Simulation summary

An O atom (bonded to 2 Ga and 1 Zn; 3.91 Å from the defect) at interstitial H (charge -1; as a hydroxyl; nearest metals Ga at 2.5 Å, In at 2.7 Å, In at 2.9 Å, In at 2.9 Å and Zn at 3.0 Å) in amorphous InGaZnO4 was studied in LAK on r²SCAN geometries (remark: such values missed their lab check; a learned potential made the glass; it may ionize in a larger cell; metals trap two of the electrons, and in HSE06 such forms are almost never as stable as charge +1; includes a lasting rearrangement of the glass), where its ¹⁷O QCC (C_Q) equals 5.37 MHz.